Compound, Symmetry, System, Method, Filled surface states above valence top [eV], Empty surface states below conduction bottom [eV]
BaAu2O4, I41/a, "(110) surface, ending in half a plane of Au over O", r2SCAN, 0.32, 0.95